a thermal ALD process for TiSi2 with a TiBr4 dose, then a Si3H8 dose, on Si/Ti-terminated C54-TiSi2(131) (cell axes a < b < c) (doses: 10 Pa for 2 s then 100 Pa for 10 s, with 5 s purges) was studied in a mean-field microkinetic model on RPBE//rev-vdW-DF2 (worse than guessing on published processes) (remark: this model missed its lab check; some by-products' volatility is assumed; no growth of TiSi2; that may be false, as this functional puts deposition too far uphill), where its net Si growth per cycle (100 °C) equals 0.00 atoms/nm², its net Ti growth per cycle (100 °C) equals 0.00 atoms/nm², its net Si growth per cycle (200 °C) equals 0.00 atoms/nm² and its net Ti growth per cycle (200 °C) equals 0.00 atoms/nm².